Computed values

rev-vdW-DF2//r²SCAN+rVV10 predicts that the etch step F2(g) → F (on a further Si and a further Si) + F (on the site's own Si), with the surface's Si-Si parted (the first reaction of F2 near the Si-Ge back bond of (*Ge)2SiF2; once the site has reacted with 1 F2; Ge in place of three of the site's Si neighbours) on Si(100) 2×1 with both atoms of every dimer bearing one F (1.18 nm² cell) (remark: r2SCAN+rVV10 missed its lab check on barriers; another bond may react more easily; the saddle may be that of another motion) has an activation barrier (from the adsorbed state) of 0.06 eV, a transition-state energy (relative to the separated reactants) of -0.04 eV, a reverse barrier of 5.86 eV and an overall barrier (largest rise from any state to a later one) of 0.06 eV.
rev-vdW-DF2//r²SCAN+rVV10 gives the etch step (*O)SiF3 + FNO(g) → *ONO + SiF4(g) (FNO breaking the last Si-O back bond; once the site has reacted with 2 HF) on amorphous SiO2 with 4.1 OH per nm² (at the Si that starts bonded to F at 1.56, F at 1.57, F at 1.57 and O at 1.60 Å, whose 1.60 Å bond breaks, 1.45 nm² cell) (remark: r2SCAN+rVV10 missed its lab check on barriers; a lower path may exist; one patch of a glass that a learned potential made; one site of one small amorphous model; the surface is metastable, as it has a lower form) an activation barrier (from the adsorbed state) of 0.38 eV, a transition-state energy (relative to the separated reactants) of 0.00 eV, a reverse barrier (from an intermediate) of 0.31 eV and an overall barrier (largest rise from any state to a later one, desorption included) of 0.38 eV.
PBE0-D3(BJ) on r²SCAN+rVV10 geometries predicts that the reaction Si-C + NH3 → Si-NH2 + H-C of one molecule with one Si-C bond in amorphous SiOCN containing 11 atomic percent hydrogen (modeled as Si40O40N18C10H14) (at one 1.98 Å bond picked for a low transition state and for a low product, with the attacked Si bonded to 2 O, 1 N and 1 C, and the leaving C to 2 H and 2 Si at angles of 97°, 109° and 140° to the bond) (remark: barely checked against measurements; the glass is a bond-switching model; other bonds change too; probably about 0.2 eV too low, to judge by coupled cluster on molecules; includes the molecule's move from another atom, where it may react more easily) has an activation barrier (from the molecule's lowest state beside the bond) of 0.55 eV.
rev-vdW-DF2//r²SCAN+rVV10 predicts that the etch step (*Ge)(*GeH)(*Si)Si(OH) + HCl(g) → (*Ge)(*GeH)SiCl(OH) + *SiH (HCl breaking the Si-Si back bond) on Si0.5Ge0.5(100), with OH on each dimer's Si and H on its Ge, on alternate sides of the row (at the Si that starts bonded to O at 1.66, Si at 2.36, Ge at 2.40 and Ge at 2.47 Å, whose 2.36 Å bond breaks, 1.22 nm² cell) (remark: r2SCAN+rVV10 missed its lab check on barriers; a lower path may exist; one random arrangement of the alloy) has an activation barrier (from the adsorbed state) of 1.31 eV, a transition-state energy (relative to the separated reactants) of 0.84 eV and a reverse barrier of 1.43 eV.
r²SCAN on r²SCAN+rVV10 geometries gives the reaction Si-O + H2O → Si-OH + H-O of one molecule with one Si-O bond in amorphous La2Si2O7 (at one 1.62 Å bond picked for a low product, with the attacked Si bonded to 4 O, and the leaving O to 1 Si and 2 La at angles of 100° and 145° to the bond) (remark: barely checked against measurements; a learned potential made the glass; other bonds change too; probably about 0.2 eV too low, to judge by coupled cluster on molecules; the search is unsure in glasses with a metal; includes the molecule's move from another atom, where it may react more easily; a higher saddle may lie on the way) an activation barrier (from the molecule's lowest state beside the bond) of 1.17 eV.
HSE06-D3(BJ)//r²SCAN+rVV10 gives the etch step *Hf + *OH + HBr(g) → *Hf-Br + H2O(g) (HBr turning OH into H2O; once the site has reacted with 1 HBr) on bare amorphous HfO2 (1.19 nm² cell) (remark: not checked against measurements; one patch of a glass that a learned potential made; the barrier may be largely the molecule's release from another site) an activation barrier (from the adsorbed state) of 1.45 eV, a transition-state energy (relative to the separated reactants) of 0.69 eV and a reverse barrier (from the adsorbed products) of 0.75 eV.
rev-vdW-DF2//r²SCAN+rVV10 predicts that the reaction ZnEt2 → ZnEt* + Et* (ZnEt2 = diethylzinc) on amorphous Al2O3 with 7.2 OH per nm² (1.11 nm² cell) (remark: r2SCAN+rVV10 missed its lab check on barriers; a higher saddle may lie on the way; a lower path may exist; one patch of a glass that a learned potential made; other bonds change too; the slab has a lower form) has an activation barrier (from the adsorbed state) of 1.30 eV and a transition-state energy (relative to the separated reactants) of 0.45 eV.
rev-vdW-DF2//r²SCAN+rVV10 gives the reaction N-SiH2(NEt2)* + H → N-SiH2* + HNEt2 (ligand's removal by a hydrogen atom; following N-H* + SiH2(NEt2)2 → N-SiH2(NEt2)* + HNEt2; the grafted Si is bonded to one NH of the surface) on β-Si3N4(0001) with 6.0 NH2 and 6.0 NH per nm² (1.50 nm² cell) (remark: not checked against measurements; the saddle covers only part of the step) an activation barrier (from the adsorbed state) of 0.23 eV, a transition-state energy (relative to the separated reactants) of 0.18 eV and a reverse barrier (from the adsorbed products) of 0.23 eV.
r²SCAN+rVV10 predicts that the reaction SiH2Cl2(g) → SiH2Cl* + Cl* (dissociative adsorption) at the two atoms of one dimer (bare Si and bare Si) on otherwise H-covered Si(001)-2×1, with one C atom in the nearest like top site that isn't bonded to the site (2.36 nm² cell) (remark: this method missed its lab check on barriers) has an activation barrier (from the adsorbed state) of 0.12 eV, a transition-state energy (relative to the separated reactants) of -0.30 eV, a reverse barrier of 2.09 eV and an overall barrier (largest rise from any state to a later one) of 0.12 eV.
rev-vdW-DF2//r²SCAN+rVV10 predicts that the etch step NF3(g) → F (on 2 Ru) + 2 F (each on 3 Ru) + N (on 1 Ru) (NF3 breaking its N-F bond) on bare Ru(0001) (1.01 nm² cell) (remark: not checked against measurements) has an activation barrier (from the adsorbed state) of -0.02 eV, a transition-state energy (relative to the separated reactants) of -0.48 eV, a reverse barrier of 6.16 eV and an overall barrier (largest rise from any state to a later one) of 0.00 eV.
optB88-vdW//r²SCAN+rVV10 gives the reaction Ru(C6H6)(chd) → Ru(chd)* + C6H6* (and then C6H6 leaves to the gas; Ru(C6H6)(chd) = (benzene)(1,3-cyclohexadiene)ruthenium) on bare TiN(100) (1.16 nm² cell) (remark: r2SCAN+rVV10 missed its lab check on barriers; a higher saddle may lie on the way; the adsorbed molecule has a nearly broken bond) an activation barrier (from the adsorbed state) of 0.17 eV.
ωB97M-V//r²SCAN+rVV10 predicts that the reaction Mo(CO)5* + H2 → Mo(CO)5(H2) (which leaves the surface) on a-TiO2 (4.1 OH nm⁻²) with adsorbed Mo(CO)5 formed from Mo(CO)6 by release of CO (1.46 nm² cell) (remark: not checked against measurements; one patch of a glass that a learned potential made) has an activation barrier (from the adsorbed state) of 0.72 eV, a transition-state energy (relative to the separated reactants) of 0.64 eV, a reaction energy (from the separated reactants to the adsorbed products) of 0.04 eV, a reaction energy (from the separated reactants to the separated products) of 0.75 eV and a desorption energy of the gaseous product of 0.71 eV.